Simulation summary

Calculations on the 119Sn Mössbauer spectrum of Sc₂Co₂Sn (C2/c) with r²SCAN yield a δIS (Sn, rel. to CaSnO₃ or SnO₂) of 1.60 mm/s, a nuclear quadrupole splitting of Sn of 0.88 mm/s, a tin electric field gradient (Vzz) of -10.5 ×10²¹ V/m² and an asymmetry parameter η of the Sn EFG tensor of 0.24.
Calculations on the 119Sn Mössbauer spectrum of Rb2CeSnSe4 (P2/m) with r2SCAN+rVV10 yield a δIS (Sn, rel. to CaSnO₃ or SnO₂) of 3.68 mm/s, a nuclear quadrupole splitting of Sn of -0.15 mm/s, a tin electric field gradient (Vzz) of 1.77 ×10²¹ V/m² and an asymmetry parameter η of the Sn EFG tensor of 0.17.
With r²SCAN, we obtain for the 119Sn Mössbauer spectrum of Y₃NiAl₃Sn₂ (P6̄2m) a δIS (Sn, rel. to CaSnO₃ or SnO₂) of 1.81 mm/s, a nuclear quadrupole splitting of Sn of 1.31 mm/s, a tin electric field gradient (Vzz) of -15.8 ×10²¹ V/m² and an asymmetry parameter η of the Sn EFG tensor of 0.00.
With r²SCAN, we obtain for the 119Sn Mössbauer spectrum of YZnSn₂ (P4/mmm) a δIS (Sn, rel. to CaSnO₃ or SnO₂) of 2.31 mm/s, a nuclear quadrupole splitting of Sn of -1.63 mm/s, a tin electric field gradient (Vzz) of 19.1 ×10²¹ V/m² and an asymmetry parameter η of the Sn EFG tensor of 0.45.